DFT results

Calculations on BNbSe [R-3m] (+0.75% axial strain in the [1-100] direction) with rev-vdW-DF2 yield a theoretical E_g of 0.00 eV.

With HSE06, we obtain for L12 Pt3Sn [Pm-3m] (+2% biaxial strain in the (001) plane) an average DOS within approximately ±0.2 eV of the Fermi level of 0.196 states/eV per atom, a mean Fermi speed of 4.372 10⁵ m/s, a strain-induced change in total energy of 8.947 meV per atom and an average in-plane stress (tensile positive) of 4.337 GPa.